Calculated properties

Task: estimate the r²SCAN+rVV10 result for the band of the symmetric C-H stretch of CH3 bonded to O (3 modes per cell) at the reacting site after the step Hf-O-H* + Ti(OMe)4 → Hf-O-Ti(OMe)3* + MeOH (earlier: HfCl4 binds at O-H and loses Cl as HCl, then H2O replaces the grafted group's Cl with OH, releasing HCl (three times)) on hydroxylated α-cristobalite SiO2(101) (single silanols, 4.9 OH/nm²) (cell area 1.6 nm²) (remark: such values missed their lab check in r2SCAN+rVV10; the product may have lower forms).
Answer: harmonic wavenumber of the band's lowest mode 2984 cm-1 and harmonic wavenumber of the band's highest mode 3000 cm-1

Task: estimate the r2SCAN result for an O atom (bonded to 2 In and 1 Ga; 3.16 Å from the defect) at an O vacancy (charge +2; the missing O was bonded to 1 In and 2 Ga; nearest metals Ga at 1.7 Å, In at 2.4 Å, Ga at 2.9 Å, Ga at 3.0 Å and In at 3.4 Å) in amorphous phase of In-Ga-Zn-O with 3:2:1 cation stoichiometry (remark: not checked against measurements; a learned potential made the glass; includes a lasting rearrangement of the glass; without the cell's charged background, about 0.2 eV higher per unit of positive charge; with the core hole its sign may differ).
Answer: initial-state O 1s binding-energy shift (relative to its element's mean in the defect-free film) 0.13 eV and initial-state O 1s binding-energy shift (relative to the same atom without the defect) 0.07 eV

Task: estimate the result of a mean-field microkinetic model on rev-vdW-DF2 (worse than guessing on published processes) for thermal ALD of CuAl on Al/Cu-terminated η2-CuAl(001) (axes b < c < a) from Cu(P(CH3)3)Cp, then Al(CH3)3, then H2 (doses: 10 Pa for 2 s then 100 Pa for 10 s then 100 Pa for 10 s, with 5 s purges) (remark: this model missed its lab check; the precursor already loosens a ligand as it lands; the model has no sink for the precursor's carbon, so any that stays limits growth; saturation is unsure, as dense layers rebuild the surface; growth, with solid C favoured; the amount may depend on the film's assumed reach; the co-reactant alone keeps depositing its own metal).
Answer: net Al growth per cycle (400 °C) 12 atoms/nm² and net Cu growth per cycle (400 °C) 13 atoms/nm²

Q: What does DD-PBE0 give for diffusion of the interstitial H along the Σ5 (210)[001] symmetric tilt grain boundary in diamond-cubic Si (defect charge 0) (remark: not checked against measurements)?
A: The migration barrier (along [001]) is 0.35 eV.

Q: What does r²SCAN+rVV10 give for the ligand transfer Cl* + Si(CH3)3(NMe2) → NMe2* + SiCl(CH3)3, which hands NMe2 to a top Hf atom (originally bonded to 4 O and 3 Cl) on Cl-covered monoclinic HfO2(-111), 9.2 Cl atoms/nm² (1.31 nm² surface cell) (remark: a far lower form of the product probably exists; includes the strain of a crowded layer; the product has a lower form)?
A: The zero-point correction to the reaction energy (from the separated reactants to the separated products) is -0.01 eV.

Task: estimate the PBE0-D3(BJ)/SMD//B3LYP-D4 result for the aqueous cleavage of the Si-Si bond of SiF-Si at a corner of a ten-atom cage cut from silicon and capped with H, as on a (111) face (a cluster model of silicon) by water (helped by NH3) (associative pathway, 3 additional explicit waters, etchant concentration 1 mol/L) (remark: this method missed its lab check; the change with temperature is unreliable).
Answer: log10 of the Eyring rate per bond in s⁻¹ (80 °C, 1 mol/L of etchant) 4.2

Q: What does r²SCAN on HSE06 geometries give for a defect pair of scandium at the silicon position and titanium at the silicon position (Sc_Si–Ti_Si) in 4H-SiC (P63mc, No. 186) (4H polytype, charge 0, spin 1/2, on the quasi-cubic site of Si and the quasi-cubic site of Si, about C1 symmetry, nucleus: C with 4 Si at 1.90 to 1.93 Å, 3.19 Å from the atom with the most spin) (remark: in a test radical the isotropic part was over 25% off the all-electron value)?
A: The isotropic ¹³C hyperfine coupling a is 6.49 MHz and the axial ¹³C hyperfine coupling b (A∥ = a + 2b) is 3.50 MHz.

Task: estimate the r²SCAN+rVV10 result for polar orthorhombic (Pca21) ZrO2 with Al on 12.5% of the cation sites and compensating vacancies on 3.12% of the O sites, with the dopants clustered on neighbouring sites (stress-free, Zr28Al4O62 cell).
Answer: density 5.720 g/cm³ and effective polar phonon frequency 272 cm-1

Q: What does ωB97M-V/SMD//B3LYP-D4 give for the first transition state in the aqueous cleavage of the Si-N bond of Si(OSiH3)(NH2)2-NHSiH3 (a cluster model of silicon oxynitride) by H2PO4⁻ (3 further explicit waters, etchant at 1 mol/L, associative path; at this point: Si-O forms)?
A: The Si-N Wiberg bond order (bond to the leaving group) is 0.81, the intrinsic atomic orbital charge on the central Si is 1.81 e, the intrinsic atomic orbital charge on the leaving N is -1.19 e and the Si-O Wiberg bond order (forming bond) is 0.10.

Task: estimate the r2SCAN result for C on O's site next to Ga on Zr's site in monoclinic ZrO2 (P21/c) (charge +3, at a 3-fold site of O, C1 symmetry, local vibrational mode: the 3rd highest of 3, mainly a stretch of Ga-C) (remark: its lab check passed, but had no case like this; may lie within the host's longitudinal optical band).
Answer: harmonic wavenumber 828 cm-1 and harmonic wavenumber (¹³C in place of ¹²C at the defect's C) 819 cm-1

Task: estimate the r2SCAN result for the tantalum interstitial (Ta_i) in alpha-Al2O3 (M_tot = 1 μ_B at q = +2, M_tot = 2 μ_B at q = +1) (remark: one charge is never the lowest (negative U); such energies were too low in their lab check).
Answer: vertical emission energy if radiative (electron capture at charge +2) 1.66 eV, vertical photoionization energy (electron release from charge +1) 3.84 eV, vertical emission energy if radiative (hole capture at charge +1) 3.31 eV and vertical photoionization energy (hole release from charge +2) 5.49 eV

Q: What does ωB97X-D3(BJ) give for the encounter complex for gas-phase conversion of HfH3I and SiH4 into HfH4 and SiH3I by ligand exchange (calculated as a singlet)?
A: The entropy at 298 K and 1 bar relative to the separated reactants is -128.6 J/(mol K), the Hf-Si distance (additional bond between the two reactants) is 2.82 Å, the Hf-Si Mayer bond order (additional bond between the two reactants) is 0.40, the Hf-H distance (additional bond between the two reactants) is 2.24 Å, the Hf-H Mayer bond order (additional bond between the two reactants) is 0.16 and the total Hirshfeld charge on the first reactant's atoms is -0.18 e.

Task: estimate the r2SCAN result for a defect pair of sodium at the zinc position and silicon at the zinc position (Na_Zn–Si_Zn) in wurtzite ZnO (charge +1, C1 symmetry, local vibrational mode: the highest of 4, mainly a stretch of O-Si) (remark: its lab check passed, but had no case like this).
Answer: harmonic wavenumber 898 cm-1, harmonic wavenumber (³⁰Si in place of ²⁸Si at the defect's Si) 885 cm-1 and harmonic wavenumber (¹⁸O in place of ¹⁶O at an O 1.63 Å from the defect's Si) 872 cm-1

Q: What does RPBE on r²SCAN geometries give for vacancy-mediated migration of platinum in ZrC (Fm-3m, No. 225) (substitutional on the C site, paired with a C vacancy, chemical potentials limited by the elemental phases or spontaneous vacancy formation, competing compounds neglected) (remark: the same calculation in r2SCAN missed its lab check; diffusion in real samples may be far faster)?
A: The activation energy of diffusion with equilibrium vacancies (Zr-rich) is 2.92 eV and the activation energy of diffusion with equilibrium vacancies (C-rich) is 3.79 eV.

Q: What does r²SCAN ΔSCF give for Sc on Hf's site next to Si on Hf's site in HfZrO4 (Pc) (polar orthorhombic phase, Hf and Zr in alternate (001) planes, charge -1, atom: Si with 4 O at 1.65 to 1.69 Å, part of the defect) (remark: such values missed their lab check; the frozen core may make Si's shifts 10 to 20% too large)?
A: The core-level Si 2p binding-energy shift (relative to Si on Hf's site at charge 0) is -0.25 eV, the initial-state part of the Si 2p shift (relative to Si on Hf's site at charge 0) is -0.14 eV and the final-state (screening) part of the Si 2p shift (relative to Si on Hf's site at charge 0) is -0.11 eV.

Q: What does G0W0@ωB97X-D3(BJ)//ωB97X-D3(BJ) give for gaseous Sn(acac)2 (name: bis(acetylacetonato)tin) (remark: not checked against measurements)?
A: The binding energy of occupied level 20 (counted from the highest, with levels of like energy grouped) is 18.6 eV, the binding energy of occupied level 21 (counted from the highest, with levels of like energy grouped) is 19.2 eV, the binding energy of occupied level 22 (counted from the highest, with levels of like energy grouped) is 22.6 eV, the binding energy of occupied level 23 (counted from the highest, with levels of like energy grouped) is 23.9 eV, the binding energy of occupied level 24 (counted from the highest, with levels of like energy grouped) is 24.6 eV and the binding energy of occupied level 25 (counted from the highest, with levels of like energy grouped) is 31.2 eV.

Task: estimate the harmonic transition-state theory on r²SCAN+rVV10//rev-vdW-DF2 result for the reaction Ni(tmeda)Cl* + Al(CH3)2Cl2* → Ni(tmeda)(CH3)Cl* + Al(CH3)Cl2* on Al-terminated NiAl(100) (tmeda: tetramethylethylenediamine) (remark: the same calculation in rev-vdW-DF2 missed its lab check on barriers; a bond is so stretched that an adsorbate may be little more than its pieces).
Answer: log10 of the backward rate constant in s⁻¹ (300 °C, per site at unit coverages) -1.0

Q: What does ωB97X-D3(BJ) give for gaseous As(OH)(OiPr)2 (name: hydroxydiisopropoxyarsine)?
A: The zero-point energy is 5.783 eV.

Q: What does HSE06 give for an O vacancy near the nitrided SiO2/Si(001) interface (at a depth of 1.1 Å in amorphous SiO2 from interface 1, 2-fold coordinated by Si) (remark: one site in one model)?
A: The net spin moment (charge state 0) is 0.00 μB and the shortest distance across the vacancy, Si-Si (charge state 0) is 2.48 Å.

Task: estimate the r²SCAN+rVV10//rev-vdW-DF2 result for the reaction 2 MoCp2Cl2(g) + 10 N2H4(g) → Mo(s) + MoCl4(g) + 20 HCN(g) + 20 H2(g) (remark: this method missed its lab check, putting depositions too far uphill).
Answer: electronic reaction energy 26.07 eV, reaction free energy with each gas at 1 bar (200 °C) 0.17 eV, reaction free energy with each gas at 1 bar (300 °C) -4.01 eV and reaction free energy with each gas at 1 bar (400 °C) -8.26 eV

Task: estimate the HSE06 result for an O vacancy with added NH near the interface of SiO2 on the polar faces of GaN (GaN(0001)/a-SiO2, Ga face, interface 1, distance 0.7 Å into a-SiO2) (remark: one site in one model; this method missed its lab check).
Answer: transition level above valence band of GaN (+2/+1) 0.05 eV and transition level above valence band of GaN (+1/0) 0.17 eV

Task: estimate the r²SCAN ΔSCF on r²SCAN+rVV10 geometries result for a Si atom (in SiH3; bonded to 3 H, and to S of the surface) of the adsorbed product of the step S-H* + SiH3(NiPr2) → S-SiH3* + HNiPr2 on zb-ZnS(110) with one H2S per outermost Zn, 1/3 dissociated into SH + H (surface coverage 0.82 nm⁻²) (remark: its lab check passed, but had no case like this; the surface is metastable, as it has a lower form; the product may have lower forms).
Answer: core-level Si 2p3/2 binding energy (from the vacuum level of the adsorbate-free surface, calibrated to one measured line) 105.47 eV

Task: estimate the ωB97M-V/SMD//B3LYP-D4 with no outer waters result for aqueous [Cu(H3SiO4)2]⁻ (linear, singlet, ligand bound by 2 O, protonated at O ×6; ligand, in any protonation state: silicate).
Answer: lowest Wiberg bond order from Cu to the ligand's O 0.25 and highest Wiberg bond order from Cu to the ligand's O 0.26

Q: What does ωB97M-V//ωB97X-D3(BJ) give for the gas-phase dissociative electron attachment e⁻ + CrO2(OEt)2 → CrO2(OEt) + OEt⁻ (remark: not checked against measurements; the double hybrid and the other functionals disagree)?
A: The thermochemical threshold energy at 0 K is 1.21 eV.

Q: What does transition-state theory with Eckart tunneling on ωB97M-V//ωB97X-D3(BJ) give for the gas-phase protolysis Rh(C2H4)2(acac) + PH3 → Rh(C2H4)2(PH2) + Hacac (Hacac: acetylacetone (enol), acac: acetylacetonate) (remark: this method missed its lab check on rates)?
A: The log10 of the reaction probability per collision (100 °C, high-pressure limit) is -16.0, the log10 of the reaction probability per collision (200 °C, high-pressure limit) is -13.4, the log10 of the reaction probability per collision (300 °C, high-pressure limit) is -11.7 and the log10 of the reaction probability per collision (400 °C, high-pressure limit) is -10.4.

Q: What does HSE06 on r²SCAN geometries give for an In atom (bonded to 6 O at 2.16 to 2.43 Å) in amorphous phase of In-Ga-Zn-O with 2:1:3 cation stoichiometry (pristine, quenched model 4) (remark: such values missed their lab check, which had only other elements; a learned potential made the glass)?
A: The quadrupole coupling C_Q of ¹¹⁵In is 222 MHz.

Q: What does optB88-vdW//rev-vdW-DF2 give for Al(CH3)3* dissociation to Al(CH3)2* and CH3* on the Al-terminated Al3Ta(110) surface at a precoverage of 5.7 I nm⁻² (surface cell area 1.4 nm²) (remark: the same calculation in rev-vdW-DF2 missed its lab check on clean surfaces' barriers; any barrier to entering the layer is left out; only an estimate, as no saddle converged)?
A: The energy of the transition state relative to the gas-phase reactant is -0.41 eV.

Task: estimate the HSE06 (partly with r²SCAN force constants) + T-matrix and Boltzmann transport result for selenium at the oxygen position (Se_O) in tetragonal rutile SnO2 (isotropic average, 1×10²⁰ cm⁻³ neutral defects, Se displaced from the lattice site after relaxation) (remark: the same calculation in r2SCAN missed its lab check).
Answer: lattice thermal conductivity at 300 K (with only the defect's mass change) 42.7 W/(m K) and lattice thermal conductivity at 300 K (with only the defect's force-constant change) 34.2 W/(m K)

Q: What does r2SCAN give for an additional H atom in a-Ta50C25N25 (strongest binding site per cell, averaged across cells) (remark: a learned potential made the glass)?
A: The distance from H to the nearest host atom is 1.92 Å and the coordination number of H is 2.7.

Task: estimate the r2SCAN result for an O atom (bonded to 2 In and 1 Ga; 3.20 Å from the defect) at interstitial H (charge +1; as a hydroxyl; nearest metals In at 2.6 Å, In at 2.6 Å, In at 3.0 Å, In at 3.4 Å and In at 3.4 Å) in amorphous indium-gallium oxide (1:1 In:Ga) (remark: not checked against measurements; a learned potential made the glass; without the cell's charged background, about 0.2 eV higher per unit of positive charge; with the core hole its sign may differ).
Answer: initial-state O 1s binding-energy shift (relative to its element's mean in the defect-free film) -0.05 eV and initial-state O 1s binding-energy shift (relative to the same atom without the defect) 0.12 eV

Q: What does B2GP-PLYP-D3(BJ)//ωB97X-D3(BJ) give for the gas-phase dissociative ionization e⁻ + MgCp(iPr) → Mg(iPr) + Cp⁺ + 2 e⁻ (remark: not checked against measurements)?
A: The thermochemical threshold energy at 0 K is 11.76 eV.

Task: estimate the PBE0-D3(BJ)/SMD//B3LYP-D4 result for Si-C bond cleavage of the SiF3-CH2NH2 cluster by the HF2⁻ anion in aqueous solution (pristine or plasma-exposed low-k film model) (associative pathway, 3 additional explicit waters, etchant concentration 1 mol/L) (remark: this method missed its lab check; the change with temperature is unreliable).
Answer: log10 of the Eyring rate per bond in s⁻¹ (80 °C, 1 mol/L of etchant) -4.5